formula; space group; method; result; experimental value
Rb₂MnH₆; Fm-3m; r2SCAN meta-GGA; "closest Mn–H contact distance 1.65 angstrom; closest Rb–H contact distance 3.05 angstrom"; -
Sc₃CoRh₂; P4/mmm; r2SCAN meta-GGA; "ρ × λ (worst axis) 20.7 ×10⁻¹⁶ Ω m²; degree of transport spin polarisation 14 %"; -
Rb3La2InO6; C2/m; r²SCAN + spin-orbit coupling; "spin-orbit-induced spin splitting in the valence band 0.00 meV; valence-band spin-splitting constant 0.00 eV Å; CB spin splitting 0.00 meV; conduction-band spin-splitting coefficient α 0.00 eV Å"; -
Fe8Co; I4/mmm; r2SCAN meta-GGA; mass density 8.01 g cm⁻³; -
CuFeAlO₄; P4₁22; r²SCAN+U; "spin splitting between the valence band edges 0.57 eV; E_CBM(opposite spin) − E_CBM 1.07 eV"; -
K₃AgO₂; Pnnm; r2SCAN meta-GGA; "E_hull 15 meV/atom; atomization energy per atom 2.91 eV atom⁻¹; mass density 3.21 g cm⁻³"; K3AgO2 (P212121): density = 3.45 g/cm³ (single crystal)
HfTiSi₂; P2₁/m; HSE06 hybrid DFT; theoretical electronic band gap Eg with SOC included 0.00 eV; -
Pd₃Au₂Al; Cmmm; r2SCAN meta-GGA; "elastic constant C11 220 GPa; elastic constant C12 117 GPa; elastic constant C13 160 GPa; elastic constant C22 223 GPa; elastic constant C23 158 GPa; elastic constant C33 190 GPa"; -